First-principles data

| Compound | Symmetry | Theory | Calculated least direct gap with spin-orbit coupling [eV] | experiment |
|---|---|---|---|---|
| Rb₂K₂ZnSb₂ | R-3m | r²SCAN+rVV10 | 1.20 | - |
| SnI₃Cl | P2₁ | r²SCAN+rVV10 | 1.83 | - |
| Sr₂SnSeS₃ | Ama2 | r²SCAN+rVV10 | 2.75 | - |
| Ba2SnAs2 | P21/c | r²SCAN+rVV10 | 0.64 | - |
| RbHg₂InBr₈ | P-1 | r²SCAN+rVV10 | 2.36 | - |
| TlYSiS₄ | P2₁/m | r²SCAN+rVV10 | 2.68 | - |
| CsLaHgTe3 | Cmcm | r²SCAN+rVV10 | 1.23 | - |
| C16H12I2N4 | P21/c | r²SCAN+rVV10 | 1.45 | - |
| K₆WAs₄ | P6₃mc | r²SCAN+rVV10 | 1.13 | - |
| Ag₂HfTeO₆ | Fm-3m | r²SCAN | 2.61 | - |
| Ba2ThMg2Bi4 | C2/m | r²SCAN+rVV10 | 0.15 | - |
| lead(II) sulfide | P6₃/mmc | r²SCAN+rVV10 | 0.92 | PbS (rocksalt, Fm-3m): smallest direct gap 0.41 eV (300 K, direct) |